Calculated properties

1. intermetallic Hf$_2$VAl$_3$ (R$\bar{3}$m, #166): GGA-PBEsol cell volume per atom 17 A^3/atom
2. AgGaTeSe (I212121): HSE valence-band N$_v$*K* at the HSE06 level 0.9, smallest eigenvalue of the HSE06 hole effective mass tensor 0.41 m0, HSE06 hole effective mass along the heaviest direction 0.68 m0, minimum vertical separation between the two highest valence bands near the VBM (HSE06) 0.08 eV, assured hole complexity factor calculated with the HSE06 hybrid functional 0.9, assured hole density-of-states effective mass (HSE06) 0.44 m0